Simulation summary

| Compound | System | Functional | Remark | Result |
|---|---|---|---|---|
| three-coordinate P bonded to three C atoms in place of a dangling-bond Si near the boundary between SiO<sub>2</sub> and the ±(0001) faces of 4H-SiC | 0.8 Å from the SiO<sub>2</sub>/4H-SiC(0001) Si-face interface (interface 1), on the 4H-SiC side | DFT-r2SCAN | one site in one model; the same calculation in HSE06 missed its lab check | trap energy E<sub>T</sub> − E<sub>V</sub> for the +1/0 transition, with E<sub>V</sub> of 4H-SiC 0.51 eV |
| gas-phase ion-pair formation e⁻ + SiMe2(OiPr) → SiMe(OiPr)⁺ + CH3⁻ + e⁻ | - | PBE0-D3(BJ)//ωB97X-D3(BJ) | not checked against measurements | thermochemical threshold at 0 K 9.96 eV |
| dipolar dissociation (DD) channel e⁻ + GeO(OH)<sub>2</sub> → O⁻ + [Ge(OH)<sub>2</sub>]⁺ + e⁻ (gas phase) | - | CCSD(T)//ωB97X-D3(BJ) | not checked against measurements | thermochemical threshold at 0 K 11.97 eV |
| Cl_O in low-density a-InGaZnO<sub>4</sub> (4.75 g/cm³) | O position, pre-defect bond distances (Å): 1.88 (Ga), 2.10 (In), 2.22 (In), 2.48 (Zn), E<sub>C</sub> − E<sub>F</sub> = 0, ref. ½Cl<sub>2</sub> and ½O<sub>2</sub> | HISS | a learned potential made the glass; not checked against measurements; one site in one model; may include the glass's own relaxation; includes a lasting rearrangement of the glass | formation energy in charge state -1 1.91 eV |